According to ωB97X-D3(BJ), the activated complex in the gas-phase protolytic reaction between Ta(CH₃)₃Cl₂ and CH₃CH₂OH that yields Ta(CH₃CH₂O)(CH₃)₂Cl₂ and CH₄ (singlet pathway) has a Ta-C distance (breaking bond) of 2.38 Å, a Ta-C Mayer bond order (breaking bond) of 0.70, a H-O distance (breaking bond) of 1.13 Å, a H-O Mayer bond order (breaking bond) of 0.51, a Ta-O distance (forming bond) of 2.08 Å and a Ta-O Mayer bond order (forming bond) of 0.61.